formula, space group, system, theory, result
TaV2Ge6, C222, -, DFT-r2SCAN, bulk modulus B_0 150 GPa
Na1 P2 S6 Sm1, P2_1/c, -, r²SCAN shifted to the HSE06 gap, static index of refraction (electronic only) 2.34; optical permittivity ε_opt 5.48; index of refraction n for 589 nm light 2.45; birefringence Δn at long wavelengths 0.095; Δn(589 nm) 0.109; Abbe value 17
Mg5 Rh6 Zr1, Cmmm, -, DFT-r2SCAN, interband contribution to ε_2 at 3 eV 10; interband contribution to ε_2 at 5 eV 7.7
Ga1 Mn1 Nb1, Imma, -, DFT-r2SCAN, Nb 4d orbital occupancy per atom 4.3; occupied Nb 4d band center relative to the Fermi level -1.92 eV; Mn 3d orbital occupancy per atom 5.6; occupied Mn 3d band center relative to the Fermi level -3.12 eV; Ga 4s orbital occupancy per atom 1.1; occupied Ga 4s band center relative to the Fermi level -7.59 eV
IrMoO6, P21/c, -, DFT-r2SCAN, DOS(E_F) 0.15 per eV per atom
Ag2 Al2 Y1, I4/mmm, -, DFT-r2SCAN, volume 20 Å^3/atom
Ga1 In2, I4/mcm, -, DFT-r2SCAN, hyperbolic spectral bandwidth Δ(ħω) 0.00 eV; average imaginary part of the interband relative permittivity (800–2500 nm) 82
Ba5SrAs4, Immm, -, r²SCAN+rVV10, K/μ 2.70; longitudinal wave velocity 3.14 km s⁻¹; S-wave velocity V_S 1.56 km s⁻¹; average acoustic velocity 1.76 km s⁻¹; Debye temperature 152 K; minimum lattice thermal conductivity κ_min 0.29 W/m-K
magnesium antimonide (Mg3Sb2), C2/m, 121Sb Mössbauer spectroscopy, r²SCAN+rVV10, average isomer shift relative to InSb 1.43 mm/s
NiRhAs, P4/nmm, -, DFT-r2SCAN, average imaginary part of the interband relative permittivity (800–2500 nm) 26
Rb2Pb(CO3)2, R-3m, -, DFT-r2SCAN, conduction-band density-of-states effective mass 1.5 mₑ; effective conduction band density of states (300 K) 4.5e+19 cm⁻³; spacing of the two lowest CBs 1.81 eV; hole effective mass 2.8 mₑ; density of states effective mass of holes 3.7 mₑ; effective density of states in the valence band at 300 K 1.8e+20 cm⁻³
Y2Rh6B, Fm-3m, -, DFT-r2SCAN, plasma energy 5.26 eV; rms electron group velocity at E_F 4.98 ×10⁵ m/s; product of resistivity and mean free path 9.25 ×10⁻¹⁶ Ω m²
La1 Mg1 Pt2 Sc1, I-4m2, -, DFT-r2SCAN, volume 22 Å^3/atom
Ag1 Ho1 Pb1, P6_3mc, -, DFT-r2SCAN, interband contribution to ε_2 at 3 eV 16; interband contribution to ε_2 at 5 eV 6.8
Co2 Li1 N3 Sr2, C2/c, -, DFT-r2SCAN, conduction-band density-of-states effective mass 7.0 mₑ; effective conduction band density of states (300 K) 4.6e+20 cm⁻³; separation between the lowest conduction band and the next one of the same spin 0.12 eV; hole effective mass 1.6 mₑ; density of states effective mass of holes 5.1 mₑ; effective density of states in the valence band at 300 K 2.9e+20 cm⁻³
orthorhombic GdTiO3, -, -, DFT-r2SCAN, ⟨μ_spin(Gd)⟩ including induced moments 6.93 Bohr magnetons; ⟨μ_spin(Ti)⟩ including induced moments 0.93 Bohr magnetons
Cu1 O6 Rh1 Sr2, I4/m, -, DFT-r2SCAN, minimum rhodium–oxygen bond distance d_min 1.94 Å; minimum copper–oxygen bond distance d_min 1.97 Å; minimum strontium–oxygen bond distance d_min 2.55 Å
MgAg7In2Sn2, I4/mmm, -, DFT-r2SCAN, plasma energy 5.78 eV; rms electron group velocity at E_F 8.83 ×10⁵ m/s; product of resistivity and mean free path 13.7 ×10⁻¹⁶ Ω m²; lowest free-carrier plasma energy 4.38 eV; maximum plasma frequency 6.36 eV; resistivity scaling figure of merit ρλ for the best axis 11.6 ×10⁻¹⁶ Ω m²
Br2 Cl6 Mo1 Tl3, P-1, -, r²SCAN+U+rVV10, distance to the convex hull 70 meV/atom; density ρ 5.40 g/cm3; formation energy with SOC -0.968 eV/atom
manganese diboride (MnB2), Pmmn, -, DFT-r2SCAN, ε_1 at 633 nm 13; Im(ε) at 633 nm 19
Cu1 Fe6 Ni5, Cmmm, -, DFT-r2SCAN, elastic tensor component C11 237 GPa; elastic tensor component C12 179 GPa; elastic tensor component C13 146 GPa; elastic tensor component C22 236 GPa; elastic tensor component C23 147 GPa; elastic tensor component C33 293 GPa
Ba3In2Al2, C2/m, -, DFT-r2SCAN, wavelength of the dip in reflectivity 550 nm; R at the reflectance dip 42 %
Ni3 Sn2, R-3m, -, DFT-r2SCAN, optical reflectivity R at 450 nm 41 %; optical reflectivity R at 550 nm 53 %; optical reflectivity R at 633 nm 62 %; optical reflectivity R at 650 nm 63 %
Ge6 Ho2 Pd1, Amm2, -, DFT-r2SCAN, absorption cross section per unit volume of a small sphere in water from 400 to 700 nm 13 μm²/μm³; absorption cross section per unit volume of a small sphere in water from 700 to 1350 nm 3.8 μm²/μm³